{"formula": "tetragonal LaYPd6", "sg": "P4/mmm, tetragonal", "xc": "r2SCAN", "real permittivity ε′ at 633 nm": 17, "imaginary relative permittivity (2nk) at 633 nm": 18}
{"formula": "tetragonal La2In8Sn", "sg": "P4/mmm, tetragonal", "xc": "r2SCAN", "real permittivity ε′ at 633 nm": -18, "imaginary relative permittivity (2nk) at 633 nm": 24}
{"formula": "rhombohedral Y2Mg17", "sg": "R-3m, rhombohedral", "xc": "r2SCAN", "real permittivity ε′ at 633 nm": -23, "imaginary relative permittivity (2nk) at 633 nm": 25}
{"formula": "monoclinic Ag2CdSnS4", "sg": "Pm, monoclinic", "xc": "r²SCAN+rVV10", "real permittivity ε′ at 633 nm": 7.3, "imaginary relative permittivity (2nk) at 633 nm": 2.0}
{"formula": "monoclinic In5Ga4Sn2", "sg": "C2/m, monoclinic", "xc": "r2SCAN", "real permittivity ε′ at 633 nm": -38, "imaginary relative permittivity (2nk) at 633 nm": 28}
{"formula": "rhombohedral Tb2AuAl6Si4", "sg": "R-3m, rhombohedral", "xc": "r2SCAN", "real permittivity ε′ at 633 nm": 7.0, "imaginary relative permittivity (2nk) at 633 nm": 21}
{"formula": "Ca8In", "sg": "I4/mmm", "xc": "r2SCAN", "real permittivity ε′ at 633 nm": -9.4, "imaginary relative permittivity (2nk) at 633 nm": 6.5}
{"formula": "tetragonal Fe2MnSn", "sg": "I4mm, tetragonal", "xc": "r2SCAN", "real permittivity ε′ at 633 nm": 1.1, "imaginary relative permittivity (2nk) at 633 nm": 25}
{"formula": "monoclinic Pd4Ag2Au3", "sg": "C2/m, monoclinic", "xc": "r2SCAN", "real permittivity ε′ at 633 nm": -7.0, "imaginary relative permittivity (2nk) at 633 nm": 17}
{"formula": "trigonal LaMgPd2Ga2", "sg": "P-3m1, trigonal", "xc": "r2SCAN", "real permittivity ε′ at 633 nm": -9.5, "imaginary relative permittivity (2nk) at 633 nm": 15}
{"formula": "TaNiCuAl", "sg": "F-43m", "xc": "r2SCAN", "real permittivity ε′ at 633 nm": 6.6, "imaginary relative permittivity (2nk) at 633 nm": 15}
{"formula": "tetragonal Ba2Pd4AuGe3", "sg": "P-4m2, tetragonal", "xc": "r2SCAN", "real permittivity ε′ at 633 nm": -6.0, "imaginary relative permittivity (2nk) at 633 nm": 11}
{"formula": "monoclinic V2Cr2C3", "sg": "C2/m, monoclinic", "xc": "r2SCAN", "real permittivity ε′ at 633 nm": 2.1, "imaginary relative permittivity (2nk) at 633 nm": 22}
{"formula": "tetragonal Nb4WIr5", "sg": "P4/mmm, tetragonal", "xc": "r2SCAN", "real permittivity ε′ at 633 nm": 12, "imaginary relative permittivity (2nk) at 633 nm": 25}
{"formula": "monoclinic Tl2Sn3Te4", "sg": "C2/m, monoclinic", "xc": "r²SCAN+rVV10", "real permittivity ε′ at 633 nm": 15, "imaginary relative permittivity (2nk) at 633 nm": 38}
{"formula": "La3Pd2Pt7", "sg": "R-3m", "xc": "r2SCAN", "real permittivity ε′ at 633 nm": -3.2, "imaginary relative permittivity (2nk) at 633 nm": 25}
{"formula": "tetragonal Ni6AlGe", "sg": "P4/mmm, tetragonal", "xc": "r2SCAN", "real permittivity ε′ at 633 nm": -13, "imaginary relative permittivity (2nk) at 633 nm": 27}
{"formula": "orthorhombic Yb2CuGe6", "sg": "Amm2, orthorhombic", "xc": "r2SCAN", "real permittivity ε′ at 633 nm": -8.6, "imaginary relative permittivity (2nk) at 633 nm": 21}
{"formula": "tetragonal Ta5Nb4Pt", "sg": "P4/mmm, tetragonal", "xc": "r2SCAN", "real permittivity ε′ at 633 nm": -8.1, "imaginary relative permittivity (2nk) at 633 nm": 18}
{"formula": "tetragonal LaPdGa3", "sg": "I-4m2, tetragonal", "xc": "r2SCAN", "real permittivity ε′ at 633 nm": 0.38, "imaginary relative permittivity (2nk) at 633 nm": 18}
{"formula": "Ca2RhPd3As4", "sg": "P-4m2", "xc": "r2SCAN", "real permittivity ε′ at 633 nm": -7.8, "imaginary relative permittivity (2nk) at 633 nm": 11}
{"formula": "orthorhombic Sr3Zn11", "sg": "Immm, orthorhombic", "xc": "r2SCAN", "real permittivity ε′ at 633 nm": -12, "imaginary relative permittivity (2nk) at 633 nm": 18}
{"formula": "RhPdGe2", "sg": "Pmc21", "xc": "r2SCAN", "real permittivity ε′ at 633 nm": 9.0, "imaginary relative permittivity (2nk) at 633 nm": 22}
{"formula": "LaCoNi2", "sg": "R-3m", "xc": "r2SCAN", "real permittivity ε′ at 633 nm": -1.4, "imaginary relative permittivity (2nk) at 633 nm": 22}
{"formula": "tetragonal La2RuRhB2N2", "sg": "P-4m2, tetragonal", "xc": "r2SCAN", "real permittivity ε′ at 633 nm": 3.7, "imaginary relative permittivity (2nk) at 633 nm": 13}
{"formula": "Cu", "sg": "Im-3m", "xc": "r2SCAN", "real permittivity ε′ at 633 nm": -12, "imaginary relative permittivity (2nk) at 633 nm": 7.8}
{"formula": "tetragonal Sc5CuGa4", "sg": "P4/mmm, tetragonal", "xc": "r2SCAN", "real permittivity ε′ at 633 nm": 1.6, "imaginary relative permittivity (2nk) at 633 nm": 22}
{"formula": "orthorhombic YCoIr", "sg": "Imma, orthorhombic", "xc": "r2SCAN", "real permittivity ε′ at 633 nm": -0.82, "imaginary relative permittivity (2nk) at 633 nm": 25}
{"formula": "ScMg2Zn3", "sg": "P-3m1", "xc": "r2SCAN", "real permittivity ε′ at 633 nm": -8.3, "imaginary relative permittivity (2nk) at 633 nm": 18}
{"formula": "orthorhombic ordered Na2ZnSn0.5Ge0.5", "sg": "Amm2, orthorhombic", "xc": "r2SCAN", "real permittivity ε′ at 633 nm": 21, "imaginary relative permittivity (2nk) at 633 nm": 22}
{"formula": "monoclinic La4BiSeS2", "sg": "P2/m, monoclinic", "xc": "r²SCAN+rVV10", "real permittivity ε′ at 633 nm": 3.5, "imaginary relative permittivity (2nk) at 633 nm": 4.1}
{"formula": "CuAlOSe", "sg": "P4/nmm", "xc": "r2SCAN", "real permittivity ε′ at 633 nm": 12, "imaginary relative permittivity (2nk) at 633 nm": 8.5}